Cu (Fm-3m), in uniaxial strain normal to (110), lateral lattice held by r2SCAN meta-GGA (remark: past the first instability in r2SCAN) -> in-plane normal stress along [001] at maximum stress (tension positive) 22.4 GPa, in-plane normal stress component orthogonal to [001] at the stress maximum (positive if tensile) 14.2 GPa, shortest interatomic distance d(Cu–Cu) at the highest stress for pairs that were neighbours before straining 2.53 Å, maximum Cu-Cu distance at maximum stress among pairs that are neighbors at zero strain 3.51 Å
SiO2 (P3121), α-quartz structure, in biaxial tension in (0001), equal strains in the plane, free along its normal by r2SCAN meta-GGA (remark: past the first instability in r2SCAN) -> in-plane normal stress along [2-1-10] at maximum stress (tension positive) 55.9 GPa, in-plane normal stress component orthogonal to [2-1-10] at the stress maximum (positive if tensile) 55.9 GPa, smallest silicon–oxygen separation at maximum stress between atoms that were neighbours at zero strain 1.79 Å, maximum Si–O bond length at peak stress (bonds as defined in the unstrained crystal) 1.88 Å
carbon (Fd-3m), stretched equally in all directions within (111), thickness unconstrained by r2SCAN meta-GGA -> in-plane normal stress along [1-10] at maximum stress (tension positive) 98.4 GPa, in-plane normal stress component orthogonal to [1-10] at the stress maximum (positive if tensile) 98.4 GPa, shortest interatomic distance d(C–C) at the highest stress for pairs that were neighbours before straining 1.5 Å, maximum C-C distance at maximum stress among pairs that are neighbors at zero strain 1.82 Å
nickel monosilicide (Pnma), MnP prototype, b < a < c setting, uniaxial deformation normal to the (100) plane, in-plane lattice fixed by r2SCAN meta-GGA -> in-plane normal stress along [010] at maximum stress (tension positive) 17.6 GPa, in-plane normal stress component orthogonal to [010] at the stress maximum (positive if tensile) 12.5 GPa, shortest interatomic distance d(Ni–Ni) at the highest stress for pairs that were neighbours before straining 2.7 Å, maximum Ni-Ni distance at maximum stress among pairs that are neighbors at zero strain 3.16 Å, smallest nickel–silicon separation at maximum stress between atoms that were neighbours at zero strain 2.35 Å, maximum Ni–Si bond length at peak stress (bonds as defined in the unstrained crystal) 2.77 Å
lithium niobate (R3c), LiNbO3 structure, strained along the (11-20) normal, in-plane lattice vectors fixed by r2SCAN meta-GGA -> in-plane normal stress along [1-100] at maximum stress (tension positive) 2.56 GPa, in-plane normal stress component orthogonal to [1-100] at the stress maximum (positive if tensile) 2.91 GPa
molybdenum disilicide (I4/mmm), C11b structure, uniaxial strain perpendicular to (001), in-plane lattice parameters fixed by r2SCAN meta-GGA (remark: past the first instability in r2SCAN) -> in-plane normal stress along [100] at maximum stress (tension positive) 9.12 GPa, in-plane normal stress component orthogonal to [100] at the stress maximum (positive if tensile) 9.12 GPa, smallest molybdenum–silicon separation at maximum stress between atoms that were neighbours at zero strain 2.66 Å, maximum Mo–Si bond length at peak stress (bonds as defined in the unstrained crystal) 3.22 Å, shortest interatomic distance d(Si–Si) at the highest stress for pairs that were neighbours before straining 2.77 Å, maximum Si-Si distance at maximum stress among pairs that are neighbors at zero strain 2.92 Å
AlN (P63mc), wurtzite structure, in biaxial tension in (11-20), equal strains in the plane, free along its normal by r2SCAN meta-GGA -> in-plane normal stress along [0001] at maximum stress (tension positive) 41.6 GPa, in-plane normal stress component orthogonal to [0001] at the stress maximum (positive if tensile) 43.2 GPa, smallest aluminum–nitrogen separation at maximum stress between atoms that were neighbours at zero strain 1.94 Å, maximum Al–N bond length at peak stress (bonds as defined in the unstrained crystal) 2.22 Å
gallium oxide (C2/m), β-Ga2O3-type structure, b < c < a, β = 104°, equibiaxial tensile strain in the (100) plane, relaxed along the plane normal by r2SCAN meta-GGA (remark: past the first instability in r2SCAN) -> in-plane normal stress along [010] at maximum stress (tension positive) 15.6 GPa, in-plane normal stress component orthogonal to [010] at the stress maximum (positive if tensile) 15.9 GPa, smallest gallium–oxygen separation at maximum stress between atoms that were neighbours at zero strain 1.87 Å, maximum Ga–O bond length at peak stress (bonds as defined in the unstrained crystal) 2.36 Å